r2SCAN run on LaGd intermetallic (space group P6_3/mmc, no. 194), (10-12) slab finished: work function = 3.20 eV
r2SCAN run on titanium cobalt nickel antimonide (Ti2CoNiSb2) (space group P-4m2, no. 115), (113) slab, ISPIN = 1 finished: work function = 4.23 eV
r2SCAN+rVV10 run on PtHgCd2 intermetallic (space group Fm-3m, no. 225), (100) slab finished: work function = 4.04 eV
r2SCAN run on cobalt manganese nitride (CoMnN2) (space group I-42d, no. 122), (102) slab finished: work function = 4.59 eV
r2SCAN run on PdPtCdBi (space group Cmcm), (151) surface finished: work function = 4.45 eV
r2SCAN+rVV10 run on cobalt(II) telluride (CoTe) (space group P4/nmm, no. 129), (001) slab finished: work function = 4.57 eV
r2SCAN run on niobium vanadium silicide (NbV2Si) (space group P4_2/mmc, no. 131), (112) slab finished: work function = 3.79 eV
r2SCAN run on manganese iron silicide (MnFe5Si4) (space group C2/m, no. 12), (31-2) slab finished: work function = 4.66 eV